First-principles data

r²SCAN+rVV10 with HSE06 band edges gives a Ti(0001) (P63/mmc) contact to 6H SiC(10-10) (remark: this method failed a lab check: a barrier's change between two metals on one substrate) an electron barrier of 0.98 eV and a hole barrier of 1.94 eV.

r²SCAN+rVV10 with HSE06 band edges predicts that a Sr3SiO5(101) (P4/ncc)/BaH2(001) (Pnma) stack has a valence offset (film less substrate) of -0.45 eV and a conduction offset (film less substrate) of 1.28 eV.